- Sr3Ga3N5(10-1) surface (P-1, triclinic): band alignment in G0W0 (on r²SCAN's bands) (remark: about 0.5 eV less on a face of like energy) conduction-band margin for H₂ generation at pH 7 from one-shot GW 3.17 eV
- TaSb3O8(010) surface (Pc, monoclinic): band alignment in G0W0 (on r²SCAN's bands) (remark: about 0.9 eV more on a face of like energy; a learned potential puts a cut that couldn't be used 0.23 J/m² lower) conduction-band margin for H₂ generation at pH 7 from one-shot GW -0.06 eV, min(HER margin, OER margin) at pH = 7 (G0W0, lowest-energy facet) -0.06 eV